Relaxed structures from a DFT study of H at the Σ11 (113)[1-10] symmetric tilt grain boundary in fcc Au

They can include metastable forms and reference structures, such as a clean host or a free molecule. Learned potentials proposed many of the starting structures, and made any amorphous part.

A slab (Au110H), relaxed in r2SCAN with the first 15 atoms held:
111
Lattice="7.2911 4.8364 0 -7.2911 4.8364 0 0 0 38.85" pbc="T T F"
Au -6.555 5.043 18.676
Au -3.639 5.044 18.676
Au -0.722 5.044 18.676
Au 2.194 5.044 18.676
Au 5.11 5.044 18.676
Au -0.733 2.415 20.056
Au 2.183 2.415 20.056
Au -2.192 7.251 20.056
Au 0.725 7.251 20.056
Au 3.641 7.251 20.056
Au -6.576 5.046 21.42
Au -3.66 5.047 21.42
Au -0.744 5.047 21.42
Au 2.173 5.047 21.42
Au 5.089 5.047 21.42
Au -3.638 2.513 6.476
Au -0.722 2.514 6.474
Au 2.194 2.514 6.473
Au -2.179 7.35 6.473
Au 0.736 7.351 6.474
Au -5.097 4.704 7.406
Au -2.18 4.704 7.406
Au 0.736 4.705 7.405
Au 3.653 4.702 7.41
Au 6.569 4.705 7.405
Au -2.18 1.903 8.839
Au 0.736 1.903 8.839
Au -3.639 6.74 8.836
Au -0.722 6.74 8.839
Au 2.194 6.739 8.839
Au -3.639 4.108 10.02
Au -0.722 4.107 10.02
Au 2.194 4.107 10.021
Au 5.111 4.107 10.021
Au 0.736 8.944 10.02
Au -0.722 1.479 11.28
Au 2.195 1.478 11.278
Au -2.182 6.315 11.278
Au 0.736 6.315 11.28
Au 3.652 6.315 11.28
Au -5.098 3.691 12.529
Au -2.18 3.691 12.529
Au 0.736 3.691 12.529
Au 3.652 3.691 12.529
Au -0.724 8.528 12.529
Au 0.736 1.066 13.745
Au -3.64 5.902 13.745
Au -0.724 5.902 13.745
Au 2.194 5.902 13.746
Au 5.109 5.902 13.746
Au -3.64 3.264 15.028
Au -0.723 3.262 15.029
Au 2.193 3.263 15.03
Au -2.182 8.1 15.03
Au 0.734 8.099 15.028
Au -0.723 0.64 16.213
Au -5.098 5.477 16.215
Au -2.182 5.477 16.215
Au 0.733 5.476 16.213
Au 3.651 5.478 16.215
Au -2.183 2.834 17.538
Au 0.733 2.834 17.539
Au 3.649 2.835 17.538
Au -0.725 7.67 17.539
Au 2.191 7.67 17.537
Au -2.201 2.845 22.569
Au 0.716 2.843 22.568
Au 3.634 2.845 22.573
Au -0.74 7.679 22.568
Au 2.178 7.681 22.569
Au -0.743 0.653 23.88
Au -5.117 5.489 23.883
Au -2.2 5.489 23.883
Au 0.718 5.489 23.88
Au 3.633 5.489 23.877
Au -3.659 3.282 25.09
Au -0.743 3.281 25.08
Au 2.17 3.277 25.08
Au -2.196 8.114 25.08
Au 0.717 8.117 25.08
Au 2.177 5.914 26.347
Au 5.088 5.914 26.347
Au 0.71 1.079 26.351
Au -3.659 5.917 26.351
Au -0.736 5.915 26.351
Au -5.126 3.702 27.565
Au -2.191 3.702 27.565
Au 0.728 3.702 27.574
Au 3.632 3.698 27.561
Au -0.755 8.538 27.574
Au -0.743 1.501 28.843
Au 2.171 1.509 28.839
Au -2.198 6.346 28.839
Au 0.717 6.337 28.843
Au 3.632 6.336 28.836
Au -3.659 4.133 29.989
Au -0.719 4.144 30.008
Au 0.692 8.98 30.008
Au 2.207 4.159 30.057
Au 5.057 4.159 30.057
Au -2.188 2.087 31.396
Au -3.659 6.941 31.441
Au 2.161 6.923 31.396
Au 0.736 2.121 31.46
Au -0.763 6.957 31.46
Au -5.103 4.733 32.355
Au -2.216 4.733 32.355
Au 0.668 4.764 32.395
Au 6.596 4.764 32.395
Au 3.632 4.731 32.504
H 3.632 5.307 33.979

A slab (Au109H), relaxed in r2SCAN with the first 15 atoms held:
110
Lattice="7.2911 4.8364 0 -7.2911 4.8364 0 0 0 38.85" pbc="T T F"
Au -6.555 5.043 18.676
Au -3.639 5.044 18.676
Au -0.722 5.044 18.676
Au 2.194 5.044 18.676
Au 5.11 5.044 18.676
Au -0.733 2.415 20.056
Au 2.183 2.415 20.056
Au -2.192 7.251 20.056
Au 0.725 7.251 20.056
Au 3.641 7.251 20.056
Au -6.576 5.046 21.42
Au -3.66 5.047 21.42
Au -0.744 5.047 21.42
Au 2.173 5.047 21.42
Au 5.089 5.047 21.42
Au -3.63 2.524 6.475
Au -0.714 2.526 6.474
Au 2.201 2.524 6.477
Au -2.171 7.361 6.476
Au 0.743 7.362 6.475
Au -5.089 4.713 7.409
Au -2.172 4.714 7.407
Au 0.744 4.715 7.406
Au 3.66 4.715 7.406
Au 6.577 4.716 7.405
Au -2.173 1.913 8.839
Au 0.743 1.911 8.84
Au -3.631 6.748 8.84
Au -0.715 6.748 8.84
Au 2.202 6.749 8.838
Au -3.632 4.116 10.023
Au -0.716 4.116 10.021
Au 2.201 4.117 10.02
Au 5.118 4.117 10.02
Au 0.743 8.953 10.022
Au -0.717 1.488 11.28
Au 2.2 1.487 11.281
Au -2.175 6.324 11.281
Au 0.742 6.324 11.28
Au 3.658 6.324 11.28
Au -5.092 3.7 12.531
Au -2.176 3.699 12.53
Au 0.741 3.698 12.529
Au 3.658 3.698 12.529
Au -0.717 8.535 12.53
Au 0.739 1.072 13.747
Au -3.635 5.909 13.747
Au -0.717 5.908 13.747
Au 2.199 5.909 13.745
Au 5.114 5.909 13.745
Au -3.636 3.268 15.031
Au -0.719 3.269 15.029
Au 2.196 3.269 15.028
Au -2.177 8.105 15.03
Au 0.738 8.105 15.03
Au -0.722 0.645 16.215
Au -5.096 5.481 16.215
Au -2.179 5.481 16.214
Au 0.738 5.481 16.216
Au 3.653 5.481 16.215
Au -2.18 2.836 17.54
Au 0.736 2.835 17.538
Au 3.651 2.836 17.536
Au -0.725 7.672 17.541
Au 2.193 7.673 17.538
Au -2.201 2.843 22.57
Au 0.72 2.847 22.566
Au 3.632 2.845 22.57
Au -0.742 7.681 22.568
Au 2.177 7.68 22.576
Au -0.738 0.652 23.882
Au -5.116 5.489 23.872
Au -2.2 5.488 23.88
Au 0.714 5.494 23.889
Au 3.632 5.496 23.886
Au -3.663 3.287 25.095
Au -0.746 3.278 25.066
Au 2.175 3.288 25.082
Au -2.198 8.117 25.071
Au 0.725 8.117 25.083
Au 0.735 1.081 26.348
Au -3.662 5.917 26.348
Au 5.09 5.921 26.347
Au -0.751 5.924 26.358
Au 2.176 5.939 26.365
Au 0.705 3.72 27.529
Au 3.64 3.711 27.539
Au -0.712 8.553 27.55
Au -5.112 3.722 27.63
Au -2.225 3.716 27.568
Au -0.743 1.507 28.807
Au 0.706 6.397 28.846
Au 2.184 1.511 28.853
Au -2.205 6.342 28.857
Au 3.649 6.401 28.863
Au -0.749 4.135 29.95
Au 2.183 4.134 29.936
Au 5.09 4.132 29.933
Au -3.71 4.258 30.194
Au 0.772 9.069 30.155
Au 0.677 2.041 31.35
Au 2.193 6.94 31.373
Au -0.651 7.015 31.438
Au -2.298 2.179 31.495
Au -3.732 6.78 31.474
Au 0.781 4.707 32.312
Au 6.374 4.807 32.308
Au 3.576 4.727 32.384
Au -1.976 4.808 32.357
H 3.555 3.033 32.854

A slab (Au109), relaxed in r2SCAN with the first 15 atoms held:
109
Lattice="7.2911 4.8364 0 -7.2911 4.8364 0 0 0 38.85" pbc="T T F"
Au -6.555 5.044 18.676
Au -3.639 5.044 18.676
Au -0.722 5.044 18.676
Au 2.194 5.044 18.676
Au 5.11 5.044 18.676
Au -0.733 2.415 20.056
Au 2.183 2.415 20.056
Au -2.192 7.251 20.056
Au 0.725 7.251 20.056
Au 3.641 7.251 20.056
Au -6.577 5.047 21.42
Au -3.66 5.047 21.42
Au -0.744 5.047 21.42
Au 2.173 5.047 21.42
Au 5.089 5.047 21.42
Au -3.641 2.511 6.478
Au -0.726 2.512 6.477
Au 2.191 2.511 6.478
Au -2.184 7.348 6.477
Au 0.732 7.347 6.477
Au -5.1 4.701 7.409
Au -2.184 4.702 7.408
Au 0.732 4.701 7.41
Au 3.649 4.701 7.41
Au 6.566 4.702 7.408
Au -2.184 1.9 8.841
Au 0.732 1.9 8.841
Au -3.642 6.736 8.841
Au -0.726 6.737 8.841
Au 2.191 6.737 8.841
Au -3.642 4.105 10.022
Au -0.726 4.105 10.022
Au 2.191 4.105 10.022
Au 5.107 4.105 10.022
Au 0.732 8.941 10.022
Au -0.726 1.477 11.281
Au 2.191 1.476 11.281
Au -2.184 6.313 11.281
Au 0.733 6.313 11.282
Au 3.649 6.313 11.282
Au -5.1 3.69 12.531
Au -2.184 3.69 12.53
Au 0.732 3.689 12.53
Au 3.649 3.689 12.53
Au -0.725 8.526 12.53
Au 0.733 1.064 13.748
Au -3.642 5.901 13.747
Au -0.725 5.901 13.747
Au 2.191 5.901 13.747
Au 5.107 5.9 13.747
Au -3.641 3.262 15.03
Au -0.725 3.262 15.029
Au 2.191 3.263 15.028
Au -2.183 8.099 15.029
Au 0.733 8.098 15.03
Au -0.726 0.64 16.215
Au -5.1 5.476 16.216
Au -2.183 5.476 16.215
Au 0.733 5.476 16.216
Au 3.649 5.476 16.216
Au -2.184 2.834 17.54
Au 0.733 2.833 17.538
Au 3.648 2.833 17.538
Au -0.726 7.67 17.54
Au 2.191 7.67 17.538
Au -2.2 2.84 22.568
Au 0.718 2.843 22.564
Au 3.633 2.843 22.564
Au -0.739 7.677 22.568
Au 2.176 7.678 22.575
Au -0.741 0.644 23.881
Au -5.116 5.482 23.872
Au -2.2 5.48 23.881
Au 0.718 5.487 23.886
Au 3.633 5.487 23.886
Au -3.663 3.271 25.091
Au -0.743 3.269 25.069
Au 2.175 3.275 25.077
Au -2.198 8.105 25.069
Au 0.723 8.108 25.091
Au 0.724 1.062 26.342
Au -3.664 5.898 26.342
Au -0.742 5.905 26.349
Au 5.093 5.905 26.35
Au 2.176 5.924 26.366
Au 0.709 3.693 27.534
Au 3.643 3.693 27.533
Au -5.115 3.697 27.631
Au -2.225 3.689 27.564
Au -0.715 8.526 27.564
Au -0.746 1.469 28.825
Au 2.176 1.478 28.827
Au -2.193 6.306 28.825
Au 0.705 6.365 28.857
Au 3.647 6.365 28.858
Au -0.745 4.097 29.947
Au 2.176 4.096 29.94
Au 5.097 4.097 29.946
Au -3.711 4.218 30.17
Au 0.771 9.055 30.17
Au 0.736 2.009 31.379
Au -3.676 6.845 31.379
Au 2.176 6.927 31.363
Au -2.284 2.186 31.495
Au -0.656 7.022 31.495
Au 0.778 4.683 32.308
Au 3.574 4.683 32.308
Au -2.005 4.821 32.322
Au 6.357 4.821 32.322

A slab (Au109H), relaxed in r2SCAN with the first 15 atoms held:
110
Lattice="7.2911 4.8364 0 -7.2911 4.8364 0 0 0 38.85" pbc="T T F"
Au -6.555 5.043 18.676
Au -3.639 5.044 18.676
Au -0.722 5.044 18.676
Au 2.194 5.044 18.676
Au 5.11 5.044 18.676
Au -0.733 2.415 20.056
Au 2.183 2.415 20.056
Au -2.192 7.251 20.056
Au 0.725 7.251 20.056
Au 3.641 7.251 20.056
Au -6.576 5.046 21.42
Au -3.66 5.047 21.42
Au -0.744 5.047 21.42
Au 2.173 5.047 21.42
Au 5.089 5.047 21.42
Au -3.646 2.497 6.474
Au -0.729 2.496 6.477
Au 2.188 2.497 6.474
Au -2.188 7.333 6.474
Au 0.73 7.333 6.474
Au -5.104 4.687 7.407
Au -2.187 4.687 7.407
Au 0.729 4.687 7.407
Au 3.646 4.687 7.407
Au 6.562 4.686 7.408
Au -2.188 1.887 8.839
Au 0.73 1.887 8.839
Au -3.645 6.724 8.839
Au -0.729 6.724 8.838
Au 2.187 6.724 8.839
Au -3.645 4.094 10.021
Au -0.729 4.094 10.021
Au 2.188 4.094 10.021
Au 5.104 4.093 10.021
Au 0.73 8.93 10.021
Au -0.728 1.467 11.28
Au 2.188 1.467 11.28
Au -2.186 6.304 11.28
Au 0.73 6.304 11.28
Au 3.647 6.303 11.28
Au -5.103 3.681 12.53
Au -2.187 3.681 12.529
Au 0.731 3.681 12.529
Au 3.648 3.681 12.53
Au -0.728 8.518 12.53
Au 0.731 1.057 13.747
Au -3.644 5.894 13.746
Au -0.728 5.894 13.745
Au 2.189 5.894 13.746
Au 5.105 5.894 13.747
Au -3.644 3.258 15.029
Au -0.727 3.258 15.028
Au 2.19 3.258 15.029
Au -2.184 8.094 15.03
Au 0.731 8.094 15.03
Au -0.726 0.637 16.215
Au -5.1 5.472 16.214
Au -2.184 5.473 16.215
Au 0.732 5.473 16.215
Au 3.648 5.472 16.214
Au -2.184 2.833 17.537
Au 0.732 2.832 17.537
Au 3.647 2.833 17.54
Au -0.727 7.67 17.54
Au 2.191 7.669 17.539
Au -2.196 2.844 22.566
Au 0.717 2.844 22.566
Au 3.636 2.844 22.572
Au -0.74 7.678 22.577
Au 2.176 7.68 22.572
Au -0.74 0.652 23.87
Au -5.111 5.484 23.879
Au -2.198 5.492 23.887
Au 0.719 5.492 23.887
Au 3.631 5.484 23.879
Au -3.654 3.275 25.073
Au -0.739 3.284 25.082
Au 2.176 3.275 25.072
Au -2.192 8.116 25.091
Au 0.714 8.116 25.091
Au 0.718 1.071 26.337
Au 5.097 5.907 26.337
Au -3.661 5.92 26.358
Au -0.738 5.934 26.362
Au 2.184 5.92 26.358
Au -2.204 3.7 27.538
Au 0.729 3.7 27.538
Au -5.132 3.708 27.563
Au 3.656 3.708 27.563
Au -0.738 8.55 27.626
Au -0.737 1.495 28.825
Au -2.212 6.376 28.838
Au 0.738 6.376 28.838
Au 2.165 1.483 28.855
Au 3.652 6.319 28.855
Au -0.737 4.111 29.941
Au -3.632 4.106 29.953
Au 2.159 4.106 29.953
Au 5.14 4.223 30.148
Au 0.678 9.06 30.148
Au -0.737 6.961 31.339
Au -3.61 6.99 31.428
Au 2.136 6.99 31.428
Au -2.227 2.024 31.494
Au 0.753 2.024 31.494
Au -4.908 4.758 32.332
Au -2.123 4.751 32.324
Au 0.65 4.751 32.324
Au 3.435 4.758 32.332
H -0.737 1.72 32.372
